DFT results

1. SiO₂ on (001)-oriented Si with 1.5% compressive biaxial strain applied, Si atom (bonded to 3 Si at 2.37 Å; 2.2 Å from the defect's centre; 3.3 Å into the Si from the interface) at a Si vacancy (charge -2; 2.1 Å into the Si from the interface) in a stack: PBEsol ΔSCF on HSE06 geometries (remark: atoms' shifts narrowly missed their lab check; one small model of the interface; the frozen core made Si's shifts 12% too large in test molecules) core-level Si 2p binding-energy shift (relative to the mean line inside the Si without the defect) -1.10 eV, initial-state part of the Si 2p shift (relative to the mean line inside the Si without the defect) -1.03 eV, final-state (screening) part of the Si 2p shift (relative to the mean line inside the Si without the defect) -0.07 eV
2. bare AlSb(110), neutral As atom on Sb's site, slab model with a 1.61 nm² lateral cell: ωB97M-V//r2SCAN+rVV10 (remark: r2SCAN+rVV10 missed its lab check) segregation energy from the sixth atomic layer to the top atomic layer (negative if favourable) 0.08 eV, segregation energy from the sixth atomic layer to the second atomic layer (negative if favourable) -0.05 eV, segregation energy from the sixth atomic layer to the third atomic layer (negative if favourable) 0.05 eV, segregation energy from the sixth atomic layer to the fourth atomic layer (negative if favourable) 0.00 eV
3. RhAl in #221, bismuth substituting for aluminum: optB86b-vdW on r2SCAN geometries (remark: not checked against measurements) solution energy (against bulk Bi and bulk Al) 4.87 eV
4. aqueous [WO2(H2SiO4)(H3SiO4)(OH)(H2O)]²⁻, distorted octahedral, singlet, ligand bound by 2 O, protonated at O ×5; ligand, in any protonation state: silicate: ωB97M-V/SMD//B3LYP-D4 with no outer waters intrinsic atomic orbital charge on W 2.05 e, intrinsic atomic orbital charge on the H3SiO4 ligand -0.68 e, intrinsic atomic orbital charge on the H2SiO4 ligand -1.32 e, mean intrinsic atomic orbital charge per oxo ligand -0.78 e, intrinsic atomic orbital charge on the hydroxide ligand -0.50 e, intrinsic atomic orbital charge on the water ligand 0.01 e
5. low-density SiO₂ glass, reaction Si-O + HCl → Si-Cl + H-O of one molecule with one Si-O bond, at a typical Si–O–Si linkage of 127°, breaking bond 1.63 Å, target Si bonded to 4 O, leaving O to 2 Si: PBE0-D3(BJ) on r2SCAN+rVV10 geometries (remark: the glass is a bond-switching model) calculated gap of the cell at Γ (before the molecule comes) 8.21 eV, calculated gap of the cell at Γ (with the molecule beside it, before it reacts) 7.82 eV, calculated gap of the cell at Γ (at the transition state) 7.62 eV, calculated gap of the cell at Γ (in the product) 8.13 eV
6. HfZrO4 in Pc, Ta on Hf's site next to interstitial O, polar orthorhombic phase, Hf and Zr in alternate (001) planes, charge -1, atom: Ta with 8 O at 1.96 to 2.29 Å, part of the defect: PBEsol ΔSCF on r2SCAN geometries (remark: such values missed their lab check, which had only other elements; the frozen core may make Ta's shifts 10 to 20% too large) core-level Ta 4f binding-energy shift (relative to Ta on Hf's site at charge +1) -0.47 eV
7. O vacancy near the interface of HfO₂/SiO₂ on the (110) surface of Si, 0.3 Å into amorphous SiO₂ from interface 2, the first SiO₂/HfO₂ interface, site bonded to 1 Hf + 1 Si: TASK (remark: one site in one model; a metastable level in HSE06; includes a wider rearrangement of the stack; the same calculation in HSE06 missed its lab check) transition level above valence band of Si (+1/0) 0.06 eV
8. product complex (PC) for Rh(CH₂CHCH₂)₃ + HBr → Rh(CH₂CHCH₂)₂Br + CH₃CHCH₂ (protolysis, gas phase), singlet state: ωB97X-D3(BJ) H-C distance (bond that the reaction forms) 1.10 Å, H-C Mayer bond order (bond that the reaction forms) 0.96
9. Se-substituted GaSb (F-43m, Sb-site dopant fraction 6.25%, dopant concentration 1.1×10²¹ cm⁻³), periodic dopant array, charge state q = 0, cell fixed to the undoped r2SCAN+rVV10 lattice, no SOC: r²SCAN (remark: not checked against measurements) dopant scattering potential for electrons (rms matrix element times cell volume, between states 1.03 Å⁻¹ apart and 0.17 eV from the band edge) 93 eV Å³
10. m-HfO₂, N_O–Ta_Hf pair, charge +1, spin 1/2, on the O site with 3 Hf at a mean 2.08 Å, about C1 symmetry, nucleus: Ta with 6 O at 1.94 to 2.17 Å and 1 N at 2.02 Å, part of the defect, 2.02 Å from the atom with the most spin: r2SCAN on HSE06 geometries (remark: this charge is never the stable one) net spin on the atom (in its Voronoi cell) -0.016 electrons
11. 4H-SiC, La_Si center, 4H polytype, quasi-cubic Si site, q = 0, spin moment 1 μ_B, defect density 1e20 cm⁻³, isotropic average: HSE06 (partly with r2SCAN force constants) + T-matrix and Boltzmann transport (remark: the same calculation in r2SCAN missed its lab check; leaves out scattering by the defect's spin or reorientation; from a small supercell, whose images affect the defect strongly; the force constants are rough) lattice thermal conductivity at 200 K 151 W/(m K), lattice thermal conductivity at 400 K 101 W/(m K), lattice thermal conductivity at 600 K 77.8 W/(m K)
12. CH₂CCHC(CH₂)O adsorbed on Al/Cu-terminated η2-CuAl(001) (axes b < c < a): rev-vdW-DF2 net Bader charge on the adsorbate -2.46 e, work function change on adsorption (one adsorbate per 1.23 nm²) -0.08 eV, highest harmonic wavenumber of the adsorbate 3096 cm-1